Simulation summary

We ran SevenNet-l3i5 (machine-learned potential) on Sr2BiTaO6 (space group Fm-3m) (remark: without LO-TO splitting) and found that its highest zone-center phonon frequency is 801 cm⁻¹. We ran HSE on AlB2-type vanadium diboride (space group P6/mmm) and found that its elastic constant C13 is 126.0 GPa, its elastic constant C33 is 571.1 GPa, its elastic constant C44 is 245.9 GPa, its Poisson's ratio (Hill average) is 0.163, its longitudinal speed of sound in a polycrystal is 11.34 km/s and its transverse speed of sound in a polycrystal is 7.199 km/s. We ran GGA-PBEsol on Cr2Ru3Sn (space group P4/mmm) and found that its density is 10.45 g/cm³, its mean distance to the nearest neighbour is 2.580 Å, its lattice constant a is 2.884 Å, its lattice constant c is 10.05 Å and its mean distance from the Sn site to its 14 nearest neighbours is 2.937 Å. When MgCd2Te3 (space group C2) is calculated with HSE, the theoretical band gap is 1.50 eV. When BaSr3SeTe3 (space group Amm2) (+2% biaxial strain in the (010) plane, other dimensions held) is calculated with TPSSh, the theoretical band gap is 2.42 eV. We ran r²SCAN on AgTaO3 (space group C2/m) and found that its lattice constant a is 10.35 Å, its lattice constant b is 3.794 Å, its lattice constant c is 6.901 Å, its density is 8.409 g/cm³, its mean distance to the nearest neighbour is 1.983 Å and its β of the conventional cell is 101.1 °. In experiments on AgTaO3 (perovskite type), the density is 9.244 g/cm³ (X-ray cell volume). When Li4Sn2S5O (space group Cm) is calculated with HSE, the theoretical band gap is 1.77 eV. We ran r²SCAN on ilmenite-type magnesium metasilicate (-1.5% uniaxial strain along [1-100]) and found that its energy relative to the unstrained cell is 2.623 meV/atom and its uniaxial stress, positive in tension is -6.090 GPa.